First-principles data

At the DFT (r2SCAN) level, Se_Si substitutional impurity at the NiSi2(111)∥Si(111) interface, type-A orientation (areal density 1.95 × 10¹⁴ cm⁻²) (remark: a lone dopant may differ; an idealized interface; this method failed its lab check) shows a relative energy E_rel on an interior Si lattice site (main interface site taken as zero) of 0.95 eV, a substitutional dopant energy in the sixth silicon atomic layer from the interface, referenced to the primary interface site of 0.90 eV, a site energy when replacing a host atom in the third silicon atomic layer, with the main interface site taken as zero of 0.73 eV, an E(Si site, 2nd atomic layer of Si) − E(main interface site) of 0.46 eV, a ΔE vs. main interface site (Si site, atomic layer 1 of Si) of 0.38 eV and an energy difference ΔE for Si-site substitution in the first NiSi2 atomic layer, measured from the main interface site of 0.00 eV.
At the DFT (r2SCAN) level, a NbRh contact to 6H-SiC(000-1) shows an interfacial energy of 0.89 J/m^2.
According to r2SCAN+rVV10 with HSE06 band edges, F-43m InP(110) on F-43m GaAs(110) has a barrier height for holes going from InP to GaAs of -0.38 eV.
According to DFT (r2SCAN), Bi on ZnO(10-10) has an interfacial energy of 0.96 J/m^2.
At the r2SCAN with HSE06 band edges level, a crystalline NbTi/a-ZrO2 stack (remark: a learned potential made the glass; doubtful) shows a φ_Bp of 4.16 eV.
According to DFT (r2SCAN), a crystalline W3V/a-Al2O3 stack, with 2 O/nm² at the interface (remark: a learned potential made the glass; this method failed its lab check) has an EWF of 4.455 eV.
According to r2SCAN with HSE06 band edges, Co on 4H-SiC(0001) (remark: this method failed its lab check) has a φ_Bn of 1.48 eV and a φ_Bp of 1.66 eV. Measurements on Co on SiC find a Schottky barrier for electrons of 1.4 eV (300 K, n-type; average where reported values spread).
According to DFT (r2SCAN), a crystalline MoRe/a-HfO2 stack, with 2 O/nm² at the interface (remark: a learned potential made the glass) has a vacuum work function of the separated metal slab of 5.171 eV and an unrelaxed W_sep of 3.676 J/m^2.
At the DFT (r2SCAN) level, a LaPb3 contact to Si(110) shows an interfacial energy of 0.79 J/m^2.
At the DFT (r2SCAN) level, a La contact to Si(111) shows an interfacial energy of -2.55 J/m^2.
At the r2SCAN+rVV10 with HSE06 band edges level, Aem2 Ta3S2(010) on Pnma BaH2(100) (remark: this method failed a lab check: a barrier's change between two metals on one substrate) shows a φ_Bn of 2.67 eV and a φ_Bp of 1.22 eV.
According to r2SCAN+rVV10, Co2FeSi(111) (Fm-3m) covered by MoSi2(110) (I4/mmm) has a work of interfacial separation of 4.62 J/m^2, a minimum distance across the interface d_min of 2.23 Å and a contact potential difference of -0.48 eV.